Computed values

Task: estimate the transition-state theory on r²SCAN+rVV10 result for the reaction O-[C6H11]* + Ru(EtCp)2 → O-Ru(EtCp)* + [C6H11]EtCp (Ru(EtCp)2 = bis(ethylcyclopentadienyl)ruthenium) at a full inhibitor layer of 3-hexyne (bound by hexyne + H* → C6H11*; 3.1 per nm²) on TiN(111), with a full layer of O in the places of the next N, and H on one O in three (1.62 nm² cell, gas at 10 Pa) (remark: not checked against measurements; from a constrained structure, not a true saddle; other bonds change too; the final products' energy is unknown; with estimated vibrations).
Answer: log10(r_net / s⁻¹) per site at 150 °C, competing reactions neglected -76.0, log10(r_net / s⁻¹) per site at 250 °C, competing reactions neglected -61.6 and log10(r_net / s⁻¹) per site at 350 °C, competing reactions neglected -51.8

Q: What does r²SCAN+rVV10 give for trimethylgallium adsorbed on a full inhibitor layer of (dimethylamino)trimethylsilane (bound by SiMe3(NMe2) + H* → SiC3H9* + C2H7N; 2.8 per nm²), less one molecule per cell, on amorphous SiO2 with 4.1 OH per nm² (1.45 nm² cell) (remark: one patch of a glass that a learned potential made; the slab has a lower form)?
A: The shortest distance from the molecule's Ga to the surface's O is 2.26 Å, the z(Ga, precursor) − z(top heavy atom, undisturbed layer) is 0.0 Å and the Q_Bader(adsorbate) is -0.02 e.

Task: estimate the r²SCAN+rVV10 result for the reaction Mo(cht)(CO)2* + H2 → MoH(cht)(CO)2* + H* (with that H on an atom that held the fragment, with further changes of bonds) on amorphous HfO2 with 6.7 OH per nm², carrying the product of Mo(cht)(CO)3 → Mo(cht)(CO)2* + CO (1.19 nm² cell) (remark: one patch of a glass that a learned potential made; other bonds change too; the precursor's own reaction is doubtful; the reference surface relaxed to a lower form; the surface rearranged as it relaxed).
Answer: length of the new H-O bond in the product 1.03 Å and length of the new Mo-H bond in the product 1.76 Å

Q: What does transition-state theory on r²SCAN+rVV10 give for the reaction MoO2Cl2 → MoO2Cl* + Cl* on W(110) with a (2×1) overlayer of 0.5 ML O in threefold hollow sites (1.13 nm² cell, gas at 10 Pa) (remark: this method missed its lab check on sticking probabilities; a bond of the adsorbed molecule is much longer than in the gas; a lower path may exist; a structure isn't fully relaxed; other bonds change too)?
A: The activation energy of the reaction from the adsorbed state, from the local Arrhenius slope at 250 °C is 0.24 eV, the log10 of the prefactor of the reaction from the adsorbed state in s⁻¹ at 250 °C is 13.4, the base-10 logarithm of the unimolecular rate constant from the adsorbed state in s⁻¹ at 250 °C is 11.1 and the log10 of the forward rate per site in s⁻¹ at 250 °C, ignoring the reverse reaction is 4.2.

Q: What does transition-state theory on optB88-vdW//r²SCAN+rVV10 give for the reaction MoCl5 → MoCl4* + Cl* on ruthenium (0001) surface with an ordered (2×2) oxygen adlayer in hcp hollows at 1/4 monolayer coverage (1.01 nm² cell, gas at 10 Pa) (remark: r2SCAN+rVV10 missed its lab check on sticking probabilities)?
A: The activation energy of the reaction from the adsorbed state, from the local Arrhenius slope at 250 °C is 0.09 eV, the base-10 logarithm of the unimolecular rate constant from the adsorbed state in s⁻¹ at 250 °C is 11.8, the decadic logarithm of the reverse reaction rate constant, k in s⁻¹, at 250 °C is 8.1 and the log10 of the reactive sticking coefficient at 250 °C is 0.0.

Task: estimate the rev-vdW-DF2//r²SCAN+rVV10 result for the reaction Ge-H* + Ru(EtCp)2 → Ge-Ru(EtCp)* + EtCpH (Ru(EtCp)2 = bis(ethylcyclopentadienyl)ruthenium) on 2×1 reconstruction of the Si0.5Ge0.5 (100) surface terminated with one hydrogen per dimerized atom (1.22 nm² cell) (remark: r2SCAN+rVV10 missed its lab check on barriers; one random arrangement of the alloy).
Answer: activation energy from the adsorbed state 1.68 eV and ΔETS (vs. separated reactants) 1.06 eV

Q: What does transition-state theory on r²SCAN+rVV10 give for the reaction Ru(PhEt)(Et-chd) → Ru(PhEt)* + Et-chd* (Ru(PhEt)(Et-chd) = (1-ethyl-1,4-cyclohexadiene)(ethylbenzene)ruthenium) at a full inhibitor layer of butanethiol (bound by BuSH → C4H9S* + ½ H2; 6.1 per nm²), less one molecule per cell, on pristine Cu(111) (1.48 nm² cell, gas at 10 Pa) (remark: not checked against measurements; a surface atom is drawn up, over an unknown barrier; from a constrained structure, not a true saddle; its electronic state is in doubt; the inhibitors move aside, over an unknown barrier; with estimated vibrations)?
A: The log10 of the prefactor of the reaction from the adsorbed state in s⁻¹ at 250 °C is 15.9 and the base-10 logarithm of the unimolecular rate constant from the adsorbed state in s⁻¹ at 250 °C is -26.7.

Q: What does transition-state theory on optB88-vdW//r²SCAN+rVV10 give for the reaction O-H* + MoCl5 → O-MoCl4* + HCl at a full inhibitor layer of acetylacetone (enol) (bound by Hacac + OH* → C5H7O2* + H2O; 3.6 per nm²), less one molecule per cell, on amorphous Al2O3 with 7.2 OH per nm² (1.11 nm² cell, gas at 10 Pa) (remark: not checked against measurements; a product has no bond to the surface, and might desorb; a surface atom is drawn up, over an unknown barrier; from a constrained structure, not a true saddle; one patch of a glass that a learned potential made; the slab has a lower form; the top may be a constrained point on the way into the layer; with estimated vibrations)?
A: The log10(r_net / s⁻¹) per site at 250 °C, competing reactions neglected is 3.4, the log10(r_net / s⁻¹) per site at 400 °C, competing reactions neglected is 2.5 and the log10(r_net / s⁻¹) per site at 550 °C, competing reactions neglected is 2.0.